First-principles data

Si₂H₆ on Si-terminated C54 TiSi₂(111) with 10.3 preadsorbed Cl atoms per nm², 1.36 nm² of surface per periodic cell; rev-vdW-DF2 (remark: the surface itself rearranges; the layer rearranges into a lower form than its reference; an adsorbed state may be short-lived; it may split as it lands; the layer has a lower arrangement that the search missed; may include a further rebuilding of the surface); longest Si-H bond length within the adsorbate: 1.50 Å; Si-Si bond length within the adsorbate: 2.35 Å
Si2H6 adsorbed on Ru(0001) precovered with 11.8 Si per nm², 1.02 nm² cell; rev-vdW-DF2 (remark: the layer has a lower arrangement that the search missed); longest Si-H bond length within the adsorbate: 1.50 Å; Si-Si bond length within the adsorbate: 2.35 Å